Simulation summary

binding of the C2H4NO2⁻ anion to [Zn(H2O)6]²⁺ yielding [Zn(C2H4NO2)(H2O)4]⁺ + 2 H2O in water, ligand, in any protonation state: acetohydroxamate by r2SCAN-D4/SMD//B3LYP-D4 with no outer waters (remark: the same calculation in ωB97M-V/SMD missed its lab check; the method's mean absolute error on like measurements is 8.8 log units) → log10 of the complex formation constant at 25 °C 16.3
reaction Rh(acac)(cod)* → Rh(cyclo[CH2CH2CHCHCH2CHCHCH])(acac)* + H* on Rh(111) precovered with 0.6 acac per nm², 1.57 nm² cell, acac: acetylacetonate, cod: 1,5-cyclooctadiene by harmonic transition-state theory on r2SCAN+rVV10//rev-vdW-DF2 (remark: the same calculation in rev-vdW-DF2 missed its lab check on clean surfaces' barriers; the slab's lower magnetic state isn't used; may be too fast, as any rise to the separated fragments isn't counted) → log10(k_f/s⁻¹) at 200 °C 6.6, log10(k_f/s⁻¹) at 300 °C 7.8, log10(k_f/s⁻¹) at 400 °C 8.6, log10(reaction probability per collision from the gas) at 300 °C, site blocking by the layer ignored 0.0
breaking of the boron–oxygen bond of B(OH)2–OSi(OH)3, a molecular model of borosilicate glass, by solvent water with the aid of H3PO4, 3 added explicit waters, c(etchant) = 1 mol/L, along the associative path by ωB97M-V/C-PCM//B3LYP-D4 (remark: this method missed its lab check) → Gibbs energy of activation at 25 °C taken as the largest increase from the reactants or any preceding minimum 54.5 kJ/mol, log10 of the Eyring rate constant per bond (s⁻¹) at 25 °C and 1 M etchant 3.2
insertion channel of the gas-phase SiH2 + SiCl(CH3)3 reaction leading to CH3SiH2SiCl(CH3)CH3 by ωB97X-D3(BJ) → Hirshfeld charge on the less positive Si at the reaction site in the product 0.22 e, Hirshfeld charge on the more positive Si at the reaction site in the product 0.28 e